First-principles data

Q: What does r²SCAN-L give for the (1 1 0) Mg$_5$Zn surface (space group No. 123) (4.5 Å thin film)?
A: The density of states within about 0.2 eV of the Fermi energy is 0.626 states/eV per atom.

Task: estimate the r²SCAN result for the (0 1 0) SrSnS$_2$ surface (space group No. 11) (10.4 Å thin film) (remark: doubtful: it includes the strain energy of another functional's geometry).
Answer: surface energy per unit area 0.63 J m⁻²

Q: What does PBEsol give for a zinc substitutional on aluminum in Ti$_3$Cu$_4$Al (space group No. 25) (1 of 4 replaced)?
A: The substitutional energy is 0.74 eV.

Q: What does r²SCAN give for a neutral yttrium-site vacancy in Ca$_2$Y$_2$Au$_3$ (space group No. 166) (28-atom host supercell)?
A: The density of states within about 0.4 eV of the Fermi energy is 0.716 states/eV per atom.

Task: estimate the GW (G₀W₀@PBEsol) result for Rb2SnBr2Cl4 (space group I4/mmm).
Answer: calculated E$_g$ 4.24 eV

Task: estimate the PBEsol result for Mn substituting for Mo in NbMoCN (space group P-6m2) (1 in 8).
Answer: density of states within about 0.4 eV of the Fermi energy 0.364 states/eV per atom

Task: estimate the r²SCAN result for the (11$\bar{2}$0) RbCrVCl$_6$ surface (space group No. 149) (6.2 Å thin film).
Answer: largest on-site spin moment 3.441 μB

Task: estimate the HSE06 result for a neutral native carbon interstitial in NbW$_3$Mo$_2$C$_3$ (space group No. 156) (36-atom cell, μ$_i$ = μ$_i$(pure element)) (remark: doubtful: it includes the strain energy of another functional's geometry).
Answer: formation enthalpy 0.90 eV